HgZn3STe3 (space group P3m1), neutral Hg-on-Zn antisite (next to 3 S and 1 Te), 32-atom cell by HSE => computed widest band gap in the vicinity of the Fermi level 0.310 eV, computed HOMO-LUMO energy gap ΔEHL 0.310 eV
Y2Si2O7 (space group P21/m), Cr substituting for Si (site 2 of 2), 1 in 8 by r²SCAN => computed widest band gap in the vicinity of the Fermi level 2.308 eV, computed HOMO-LUMO energy gap ΔEHL 2.308 eV